Simulation summary

crystal	symmetry	theory	formation energy [eV per atom]
Bi2SnZn	R3m, no. 160	DFT (PBE)	0.1